Calculated properties

rock-salt hafnium nitride | r2SCAN + Boltzmann transport (remark: this method missed its lab check) | resistivity due to electron-phonon scattering at 295 K 15.3 μΩ cm | resistivity due to electron-phonon scattering at 373 K 20.2 μΩ cm | resistivity due to electron-phonon scattering at 673 K 38.3 μΩ cm
fcc rhodium metal | RPBE + Boltzmann transport | resistivity due to electron-phonon scattering at 295 K 4.96 μΩ cm | resistivity due to electron-phonon scattering at 373 K 6.40 μΩ cm | resistivity due to electron-phonon scattering at 673 K 11.9 μΩ cm
Ni2Si in Pnma | RPBE + Boltzmann transport (remark: the same calculation in r2SCAN missed its lab check) | electrical resistivity due to phonon scattering at 295 K, current along a 20.0 μΩ cm | ρ$_{ph}$ along the b axis at 295 K 19.7 μΩ cm | c-axis phonon-limited resistivity at 295 K 23.5 μΩ cm | average electrical resistivity over crystal directions at 295 K, phonon scattering only 20.9 μΩ cm
fcc iridium | PBEsol + Boltzmann transport | resistivity due to electron-phonon scattering at 295 K 4.25 μΩ cm | resistivity due to electron-phonon scattering at 373 K 5.48 μΩ cm | resistivity due to electron-phonon scattering at 673 K 10.1 μΩ cm
MgIn3 in Pm-3m | PBEsol + Boltzmann transport (remark: the same calculation in r2SCAN missed its lab check) | resistivity due to electron-phonon scattering at 295 K 7.40 μΩ cm | resistivity due to electron-phonon scattering at 373 K 9.49 μΩ cm | resistivity due to electron-phonon scattering at 673 K 17.7 μΩ cm
CdI2-type titanium ditelluride | r2SCAN + Boltzmann transport with electron-phonon scattering (remark: this method missed its lab check; without dispersion, so weakly bound layers or chains may lie too far apart; the lattice has imaginary phonons at 295 K in one or more functionals) | electrical resistivity due to phonon scattering at 295 K, current along a 74.9 μΩ cm | c-axis phonon-limited resistivity at 295 K 498 μΩ cm | phonon-limited electrical resistivity at 295 K from the direction-averaged conductivity 105 μΩ cm | electron mean free path at 295 K, ρλ/ρ$_{ph}$ 3.81 nm
ruthenium boride (Ru$_{2}$B$_{3}$) in P6$_{3}$/mmc, No. 194 | r2SCAN+SOC + Boltzmann transport (remark: the same calculation in r2SCAN missed its lab check) | electrical resistivity due to phonon scattering at 295 K, current along a 4.27 μΩ cm | c-axis phonon-limited resistivity at 295 K 8.53 μΩ cm | average electrical resistivity over crystal directions at 295 K, phonon scattering only 5.12 μΩ cm
Pt-Cd-Zn compound Pt$_{2}$CdZn in P4/mmm, No. 123 | PBEsol + Boltzmann transport (remark: the same calculation in r2SCAN missed its lab check) | electrical resistivity due to phonon scattering at 295 K, current along a 3.69 μΩ cm | c-axis phonon-limited resistivity at 295 K 2.53 μΩ cm | average electrical resistivity over crystal directions at 295 K, phonon scattering only 3.20 μΩ cm
yttrium cobalt carbide (YCoC$_{2}$) in Amm2, No. 38, lattice parameters a < b < c | RPBE + Boltzmann transport with electron-phonon scattering (remark: the same calculation in r2SCAN missed its lab check) | electrical resistivity due to phonon scattering at 295 K, current along a 43.5 μΩ cm | ρ$_{ph}$ along the b axis at 295 K 73.5 μΩ cm | c-axis phonon-limited resistivity at 295 K 54.6 μΩ cm | phonon-limited electrical resistivity at 295 K from the direction-averaged conductivity 54.6 μΩ cm | electron mean free path at 295 K, ρλ/ρ$_{ph}$ 4.69 nm
SnP in I4mm | PBEsol + Boltzmann transport with electron-phonon scattering (remark: the same calculation in r2SCAN missed its lab check) | electrical resistivity due to phonon scattering at 295 K, current along a 5.50 μΩ cm | c-axis phonon-limited resistivity at 295 K 28.0 μΩ cm | phonon-limited electrical resistivity at 295 K from the direction-averaged conductivity 7.52 μΩ cm | electron mean free path at 295 K, ρλ/ρ$_{ph}$ 15.8 nm
Au-Ga compound AuGa$_{2}$ in Fm$\bar{3}$m, No. 225 | r2SCAN+SOC + Boltzmann transport (remark: the same calculation in r2SCAN missed its lab check) | resistivity due to electron-phonon scattering at 295 K 11.1 μΩ cm | resistivity due to electron-phonon scattering at 373 K 14.1 μΩ cm | resistivity due to electron-phonon scattering at 673 K 25.5 μΩ cm
LiPdIn2 in Fm-3m | r2SCAN + Boltzmann transport with electron-phonon scattering (remark: this method missed its lab check) | resistivity due to electron-phonon scattering at 295 K 9.55 μΩ cm | electron mean free path at 295 K, ρλ/ρ$_{ph}$ 12.7 nm
B20 CoSi in P213 | RPBE + Boltzmann transport (remark: the same calculation in r2SCAN missed its lab check) | resistivity due to electron-phonon scattering at 295 K 70.5 μΩ cm | resistivity due to electron-phonon scattering at 373 K 77.5 μΩ cm | resistivity due to electron-phonon scattering at 673 K 102 μΩ cm
nickel copper antimonide (NiCuSb$_{2}$) in P$\bar{3}$m1, No. 164 | r2SCAN + Boltzmann transport (remark: this method missed its lab check) | electrical resistivity due to phonon scattering at 295 K, current along a 7.91 μΩ cm | c-axis phonon-limited resistivity at 295 K 13.6 μΩ cm | average electrical resistivity over crystal directions at 295 K, phonon scattering only 9.19 μΩ cm
Sc-Ni compound ScNi in Pm$\bar{3}$m, No. 221 | RPBE + Boltzmann transport with electron-phonon scattering (remark: the same calculation in r2SCAN missed its lab check) | resistivity due to electron-phonon scattering at 295 K 8.41 μΩ cm | electron mean free path at 295 K, ρλ/ρ$_{ph}$ 8.86 nm
Sc-Ag-In compound ScAg$_{2}$In in Fm$\bar{3}$m, No. 225 | RPBE + Boltzmann transport with electron-phonon scattering (remark: the same calculation in r2SCAN missed its lab check) | resistivity due to electron-phonon scattering at 295 K 21.9 μΩ cm | electron mean free path at 295 K, ρλ/ρ$_{ph}$ 7.08 nm
CuAl2-type AgIn$_{2}$ | r2SCAN + Boltzmann transport (remark: this method missed its lab check) | electrical resistivity due to phonon scattering at 295 K, current along a 12.5 μΩ cm | c-axis phonon-limited resistivity at 295 K 13.8 μΩ cm | average electrical resistivity over crystal directions at 295 K, phonon scattering only 12.9 μΩ cm
Ca-Cu compound CaCu$_{5}$ in P6/mmm, No. 191 | r2SCAN + Boltzmann transport (remark: this method missed its lab check) | electrical resistivity due to phonon scattering at 295 K, current along a 7.24 μΩ cm | c-axis phonon-limited resistivity at 295 K 3.81 μΩ cm | average electrical resistivity over crystal directions at 295 K, phonon scattering only 5.57 μΩ cm
fluorite-type PtGa2 in Fm-3m | r2SCAN + Boltzmann transport with electron-phonon scattering (remark: this method missed its lab check) | resistivity due to electron-phonon scattering at 295 K 10.7 μΩ cm | electron mean free path at 295 K, ρλ/ρ$_{ph}$ 7.59 nm
B2 RuGa in Pm$\bar{3}$m, No. 221 | RPBE + Boltzmann transport (remark: the same calculation in r2SCAN missed its lab check) | resistivity due to electron-phonon scattering at 295 K 13.2 μΩ cm | resistivity due to electron-phonon scattering at 373 K 16.8 μΩ cm | resistivity due to electron-phonon scattering at 673 K 29.7 μΩ cm
Au-Cd compound Au$_{3}$Cd in Pm$\bar{3}$m, No. 221 | RPBE + Boltzmann transport (remark: the same calculation in r2SCAN missed its lab check) | resistivity due to electron-phonon scattering at 295 K 7.24 μΩ cm | resistivity due to electron-phonon scattering at 373 K 9.18 μΩ cm | resistivity due to electron-phonon scattering at 673 K 16.7 μΩ cm
D0a MoNi$_{3}$, with b the longer of the a and b axes | r2SCAN + Boltzmann transport (remark: this method missed its lab check) | electrical resistivity due to phonon scattering at 295 K, current along a 46.2 μΩ cm | ρ$_{ph}$ along the b axis at 295 K 9.86 μΩ cm | c-axis phonon-limited resistivity at 295 K 60.4 μΩ cm | average electrical resistivity over crystal directions at 295 K, phonon scattering only 21.5 μΩ cm
Li-Pd-Ga compound Li$_{2}$PdGa in F$\bar{4}$3m, No. 216 | r2SCAN + Boltzmann transport (remark: this method missed its lab check) | resistivity due to electron-phonon scattering at 295 K 8.66 μΩ cm | resistivity due to electron-phonon scattering at 373 K 11.2 μΩ cm | resistivity due to electron-phonon scattering at 673 K 20.8 μΩ cm
ScRuSi in Pnma | RPBE + Boltzmann transport (remark: the same calculation in r2SCAN missed its lab check; the mean free path is too short for Boltzmann transport to be reliable) | electrical resistivity due to phonon scattering at 295 K, current along a 135 μΩ cm | ρ$_{ph}$ along the b axis at 295 K 47.3 μΩ cm | c-axis phonon-limited resistivity at 295 K 75.7 μΩ cm | average electrical resistivity over crystal directions at 295 K, phonon scattering only 71.8 μΩ cm
β-MgPd$_{3}$ | r2SCAN+SOC + Boltzmann transport (remark: the same calculation in r2SCAN missed its lab check) | resistivity due to electron-phonon scattering at 295 K 8.96 μΩ cm | resistivity due to electron-phonon scattering at 373 K 11.4 μΩ cm | resistivity due to electron-phonon scattering at 673 K 20.4 μΩ cm
Pd2Si in P-62m | r2SCAN + Boltzmann transport with electron-phonon scattering (remark: this method missed its lab check; the phonons aren't converged) | electrical resistivity due to phonon scattering at 295 K, current along a 24.6 μΩ cm | c-axis phonon-limited resistivity at 295 K 18.2 μΩ cm | phonon-limited electrical resistivity at 295 K from the direction-averaged conductivity 22.0 μΩ cm | electron mean free path at 295 K, ρλ/ρ$_{ph}$ 8.55 nm
Pd-Bi compound PdBi in P6$_{3}$/mmc, No. 194 | RPBE + Boltzmann transport (remark: the same calculation in r2SCAN missed its lab check) | electrical resistivity due to phonon scattering at 295 K, current along a 12.3 μΩ cm | c-axis phonon-limited resistivity at 295 K 16.2 μΩ cm | average electrical resistivity over crystal directions at 295 K, phonon scattering only 13.4 μΩ cm
Li-Ir-Al compound LiIrAl$_{2}$ in Fm$\bar{3}$m, No. 225 | r2SCAN + Boltzmann transport (remark: this method missed its lab check) | resistivity due to electron-phonon scattering at 295 K 9.72 μΩ cm | resistivity due to electron-phonon scattering at 373 K 12.7 μΩ cm | resistivity due to electron-phonon scattering at 673 K 23.7 μΩ cm
gamma-CuTi-type ZrAg | PBEsol + Boltzmann transport with electron-phonon scattering (remark: the same calculation in r2SCAN missed its lab check) | electrical resistivity due to phonon scattering at 295 K, current along a 13.8 μΩ cm | c-axis phonon-limited resistivity at 295 K 15.5 μΩ cm | phonon-limited electrical resistivity at 295 K from the direction-averaged conductivity 14.3 μΩ cm | electron mean free path at 295 K, ρλ/ρ$_{ph}$ 8.93 nm
L10 TiGa in P4/mmm | r2SCAN + Boltzmann transport (remark: this method missed its lab check) | electrical resistivity due to phonon scattering at 295 K, current along a 11.8 μΩ cm | c-axis phonon-limited resistivity at 295 K 26.4 μΩ cm | average electrical resistivity over crystal directions at 295 K, phonon scattering only 14.4 μΩ cm
WP2 in C2/m, axes b < c < a | r2SCAN + Boltzmann transport with electron-phonon scattering (remark: this method missed its lab check) | phonon-limited electrical resistivity at 295 K from the direction-averaged conductivity 48.9 μΩ cm | electron mean free path at 295 K, ρλ/ρ$_{ph}$ 5.23 nm
Ta3Be2 in P4/mbm | r2SCAN+SOC + Boltzmann transport (remark: the same calculation in r2SCAN missed its lab check; the phonons aren't converged; the mean free path is too short for Boltzmann transport to be reliable) | electrical resistivity due to phonon scattering at 295 K, current along a 43.7 μΩ cm | c-axis phonon-limited resistivity at 295 K 23.1 μΩ cm | average electrical resistivity over crystal directions at 295 K, phonon scattering only 33.7 μΩ cm